DFT results

Q: What does DFT-HSE06 give for In on Mo's site in free-standing monolayer 2H-MoS2 (remark: such sites, shapes and spins missed their lab check)?
A: The nearest-neighbor In–S distance in charge state +1 is 2.55 angstrom, the In Bader charge, charge state +1 is 1.35 e, the nearest-neighbor In–S distance in charge state 0 is 2.56 angstrom, the In Bader charge, charge state 0 is 1.37 e, the nearest-neighbor In–S distance in charge state -1 is 2.55 angstrom and the In Bader charge, charge state -1 is 1.40 e.